Computed values

* KLa2AgS4 [R3m], element: Ag, temperature: 600, vacancies: 0: PET-MAD, by classical dynamics log10 D*(Ag) at 600 K (value or upper limit, perfect crystal, universal-potential MD) -4.95 cm²/s, log₁₀ σ_ion of Ag (value or upper limit, 600 K, perfect crystal, uMLIP-MD) -0.55 S/cm, activation energy for Ag diffusion in the perfect crystal from MD with a universal potential 0.15 eV
* Na2CeO3 (sodium cerate) [C2/m]: DFT-HSE06 computed band gap 4.34 eV